According to HSE06 + one-dimensional multiphonon theory, Ti incorporated on the Si sublattice in β-Si<sub>3</sub>N<sub>4</sub> (spin-polarized, total moment 0 μB at charge state 0 and 1 μB at charge state -1) (remark: such values missed their lab check badly, and real capture can be far faster) has a direct nonradiative multiphonon electron capture cross section at T = 300 K, initial charge state 0 of 1.8e-18 cm², a direct nonradiative multiphonon electron capture cross section at T = 150 K, initial charge state 0 of 1.7e-18 cm², a direct nonradiative multiphonon electron capture cross section at T = 450 K, initial charge state 0 of 3.2e-18 cm², an electron capture coefficient C<sub>n</sub> at 300 K by direct multiphonon capture, initial charge state 0 of 2.5e-11 cm³/s and an E<sub>σ</sub> for electron capture near 300 K, initial charge state q = 0 of 0.02 eV.
According to r2SCAN + one-dimensional multiphonon theory with HSE06 coupling, a vacancy of Si in 4H-SiC (P63mc) (on the quasi-cubic site of Si, net spin 2 μB at charge -2 and 1 μB at charge -3) (remark: such values missed their lab check badly, and real capture can be far faster) has a direct nonradiative multiphonon electron capture cross section at T = 300 K, initial charge state -2 of 1.3e-20 cm².
According to DD-r2SCAN + one-dimensional multiphonon theory with HSE06 coupling, an interstitial N atom in baddeleyite-type HfO<sub>2</sub> (spin-polarized, total moment 1 μB at charge state +2 and 0 μB at charge state +1) (remark: the host also self-traps holes; from an extrapolated curve; such values missed their lab check badly, and real capture can be far faster) has a hole-capture cross section of the +1 charge state at 300 K, direct multiphonon process of 1.8e-17 cm².
At the HISS + one-dimensional multiphonon theory with HSE06 coupling level, Ti incorporated on the Ga sublattice in GaN (gallium nitride) (spin-polarized, total moment 0 μB at charge state +1 and 1 μB at charge state 0) (remark: other routes probably dominate; depends on where the coupling is taken; such values missed their lab check badly, and real capture can be far faster) shows a direct nonradiative multiphonon electron capture cross section at T = 300 K, initial charge state +1 of 2e-17 cm².
At the HSE06 + one-dimensional multiphonon theory level, N incorporated on the O sublattice in InGaZnO<sub>4</sub> (indium gallium zinc oxide) (P2/m, no. 10) (no cation disorder, O site with first shell of 2 Ga + 2 Zn at mean distance 2.03 Å, net spin moment 1 μB in charge state 0 and 0 μB in charge state -1) (remark: other routes probably dominate; near or past the s-wave limit, so it only shows fast capture; depends on where the coupling is taken; such values missed their lab check badly, and real capture can be far faster) shows a hole-capture cross section of the -1 charge state at 300 K, direct multiphonon process of 1.7e-17 cm², a hole-capture cross section of the -1 charge state at 150 K, direct multiphonon process of 6.5e-18 cm², a hole-capture cross section of the -1 charge state at 450 K, direct multiphonon process of 5.6e-17 cm², a C<sub>p</sub> (300 K, direct multiphonon capture, defect charge q = -1 before capture) of 1.3e-10 cm³/s and a thermal activation energy of σ<sub>p</sub> near 300 K, hole capture by the defect in charge state -1 of 0.06 eV.
According to r2SCAN + one-dimensional multiphonon theory with HSE06 coupling, Cr incorporated on the Si sublattice in alpha-quartz SiO<sub>2</sub> (spin-polarized, total moment 2 μB at charge state 0 and 3 μB at charge state -1) (remark: from an extrapolated curve; other routes probably dominate; such values missed their lab check badly, and real capture can be far faster) has a hole-capture cross section of the -1 charge state at 300 K, direct multiphonon process of 1.5e-22 cm².
At the DD-r2SCAN + one-dimensional multiphonon theory with HSE06 coupling level, Fe incorporated on the Al sublattice in corundum (Al<sub>2</sub>O<sub>3</sub>) (spin-polarized, total moment 4 μB at charge state -1 and 3 μB at charge state -2) (remark: other routes probably dominate; depends on where the coupling is taken; such values missed their lab check badly, and real capture can be far faster) shows a direct nonradiative multiphonon electron capture cross section at T = 300 K, initial charge state -1 of 3.8e-19 cm².
According to DD-r2SCAN + one-dimensional multiphonon theory with HSE06 coupling, a pair made of a lattice vacancy and an interstitial Li atom in Si (spin-polarized, total moment 3 μB at charge state 0 and 2 μB at charge state -1) (remark: the spin is unsure; the carrier changes its orbital on the way; from an extrapolated curve; such values missed their lab check badly, and real capture can be far faster) has a direct nonradiative multiphonon electron capture cross section at T = 300 K, initial charge state 0 of 1.9e-16 cm².